DFT results

* KMnO4, thin film exposing the (001) face, ~11 Å thick, outermost O replaced by S: DFT-HSE06 calculated smallest direct gap 1.529 eV
* tetragonal LaPdMnGe2 (space group I-4m2, No. 119), neutral Pd-on-La antisite (Pd_La), 25-atom host supercell, chemical potentials taken from the elemental phases: DFT-PBEsol formation energy 3.6 eV
* GeSi8C (space group Cm): SCAN+rVV10 density of states within about 0.4 eV of the Fermi level 0.060 states/eV per atom
* rhombohedral LaYGeSe (space group R3m, No. 160), Ge-site Sb (Sb_Ge), substituted fraction x = 1/7: r²SCAN+SOC (remark: doubtful: it includes the strain energy of another functional's geometry) substitution energy -0.9 eV
* Ag2CuSnSe4 (space group I-42m), (100) surface, 14.2 Å film: DFT-HSE06 calculated band gap 0.0 eV
* tetragonal Ti3Pd5 (space group P4/mmm, No. 123), Pd-site Cd (Cd_Pd) (next to 5 Pd and 5 Ti), 5% Cd doping: DFT-PBEsol density of states within about 0.4 eV of the Fermi level 0.774 states/eV per atom
* Ni3Cu2Al (space group P-3), neutral Al vacancy, 36-atom cell, from the pure elements: DFT-PBEsol formation energy 3.7 eV
* Ba2ZnIn, thin film exposing the (110) face, slab thickness of about 14 Å: HSE03 work function 2.6 eV